crystal & space group & method & result \\
\hline
orthorhombic SnAgTeSe4 & Imma, #74 & r2SCAN+rVV10 & average partial charge on silver by Bader partitioning 0.37 e; average partial charge on tin by Bader partitioning 1.19 e; average partial charge on tellurium by Bader partitioning 0.84 e; average partial charge on selenium by Bader partitioning -0.60 e \\
orthorhombic V4AcGd3O16 & C222, #21 & r2SCAN & average partial charge on gadolinium by Bader partitioning 2.26 e; average partial charge on actinium by Bader partitioning 2.37 e; average partial charge on vanadium by Bader partitioning 2.26 e; average partial charge on oxygen by Bader partitioning -1.14 e \\